First-principles data

At the optB88-vdW level, TaP (space group Fm3̄m, no. 225) shows a mean atomic volume of 16.3 Å3/atom.

According to PBE+D3(BJ), TaSbCl (space group P3m1, no. 156) has an E_f of -0.41 eV per atom.

At the PBE+D3(BJ) level, TaVSe₄ (space group P6̄m2, no. 187) ((0001)-plane biaxial strain: -3%, cell clamped out of plane) shows a mean nearest-neighbour (NN) spacing of 2.517 Å, a shortest V–neighbor distance in the first coordination shell of 2.470 Å and a longest center-to-vertex distance in the V coordination polyhedron of 2.470 Å.

At the DFT (LDA) level, TlNaO (space group P6₃mc, no. 186) ((0001) plane strained biaxially by -0.5%) shows a CBM effective mass of 0.25 m_e.

At the DFT-PBEsol level, In₈CuAu (space group C222, no. 21) ((001)-plane biaxial strain: -4.5%, cell clamped out of plane) shows a mean nearest-neighbour (NN) spacing of 2.661 Å, a shortest Cu–neighbor distance in the first coordination shell of 2.635 Å and a longest center-to-vertex distance in the Cu coordination polyhedron of 2.668 Å.

According to DFT-r2SCAN, Ti8CN7 (space group Cmmm) (+1% biaxial strain in the (001) plane) has an a-axis lattice constant of 6.070 Å, a unit-cell parameter b of 12.15 Å, a length of lattice vector c of 4.232 Å, a theoretical density of 5.246 g/cm^3, a mean nearest-neighbour (NN) spacing of 2.116 Å and a shortest C–neighbor distance in the first coordination shell of 2.116 Å.

According to PET-MAD-S 1.6 (machine-learned potential), a sheet of ZrAsBr (remark: without LO-TO splitting) has a highest Γ-point phonon frequency of 260 cm-1.

According to DFT-HSE06, GeSiO4 (space group C2221) has a calculated min. direct gap of 5.957 eV.

At the DFT-PBE level, Si₈Ge₃C₃Sn₂ (space group P3m1, no. 156) (uniaxial strain ∥ [0001]: +2%, transverse dimensions constant) shows a N(E) within ~0.4 eV of EF of 0.228 states/eV per atom, an E(ε) − E(0) of 4.551 meV/atom and a tension-positive uniaxial stress of 3.627 GPa.

According to DFT-PBEsol, InPb (space group Pm-3m) has a mean atomic volume of 27.7 Å3/atom.

According to DFT-PBEsol, rock-salt TiN (space group Fm-3m) (+1% biaxial strain in the (110) plane) has a N(E) within ~0.2 eV of EF of 0.412 states/eV per atom, an avg. Fermi velocity vF of 7.169 10⁵ m/s, an E(ε) − E(0) of 3.429 meV/atom and a half-trace of the in-plane stress tensor (compression negative) of 6.040 GPa.

According to DFT-PBE, SnGe₃ (space group P4̄m2, no. 115) has a mean atomic volume of 26.9 Å3/atom.